Simulation summary

BEEF-vdW on rescaled rev-vdW-DF2 geometries gives subsurface P_i in Ir(100) (1.7 P nm⁻², minimum-energy subsurface site no deeper than 2.15 Å) (remark: the same calculation in rev-vdW-DF2 missed its lab check on pure metals; the real surface reconstructs, unlike this one; a host atom moved far off its site) an absorption energy of P relative to PH3(g) − 3/2 H2(g) (negative = exothermic) of -0.04 eV.
BEEF-vdW on rescaled rev-vdW-DF2 geometries gives interstitial H in the subsurface of Si-terminated ZrSi2(021) (c < a < b setting, H coverage 1.6 nm⁻², lowest-energy site at depth 2.58–5.16 Å) (remark: the same calculation in rev-vdW-DF2 missed its lab check on pure metals) an E_abs(H) vs. ½ H2(g) (exothermic if < 0) of 0.83 eV and an E − E(H on surface) of 1.23 eV.
rev-vdW-DF2 gives N occupying an interstitial site under the (131) surface of TiSi2 in the C54 structure with mixed Si/Ti termination (lattice constants a < b < c, 1.4 N per nm², energetically preferred site at 2.15–4.3 Å depth) (remark: this method missed its lab check on pure metals) an absorption energy of N relative to NH3(g) − 3/2 H2(g) (negative = exothermic) of 1.13 eV and an E − E(N on surface) of 1.92 eV.
rev-vdW-DF2 gives subsurface interstitial B under the Al/Co-terminated CoAl(110) surface (1.5 B atoms/nm², most stable site 2.15 to 4.3 Å deep) (remark: this method missed its lab check on pure metals; a whole plane shifted sideways, so it may depend on the slab's size) an absorption energy of B relative to BH3(g) − 3/2 H2(g) (negative = exothermic) of 1.43 eV and an E − E(B on surface) of 2.39 eV.